Calculated properties

[DFT-r2SCAN] Zr3InC (No. 63), substitutional tin on the indium site, 1 in 6: substitution energy = -0.62 eV
[MACE-MPA-0 (machine-learned potential)] Nb2WCo9 (No. 123), substitutional tantalum on the niobium site, 1 in 8: substitution energy = -0.35 eV
[optB88-vdW] CaLaPt4 (No. 216), substitutional palladium on the platinum site, 1 in 16 (remark: doubtful: it includes the strain energy of another functional's geometry): substitution energy = 0.38 eV
[DFT-HSE06] AuSn3Sb2 (I4/mmm), Ge substituting for Sn (next to 4 Au and 2 Sb), 1 in 15: substitution energy = 0.77 eV